GdF₃ (P6₃/m), temperature: 1200 by PET-OMat, by classical dynamics -> mean αL (300–1200 K) from uMLIP molecular dynamics 25.4 ppm/°C
La₃MgO (Pm-3m), temperature: 1200 by PET-MAD, by classical dynamics -> mean αL (300–1200 K) from uMLIP molecular dynamics 15.4 ppm/°C